DFT results

compound & space group & functional & total magnetic moment per atom [μB per atom] \\
\hline
PtBe$_{2}$Al & I4/mmm, No. 139 & DFT (r2SCAN) & 0.00 \\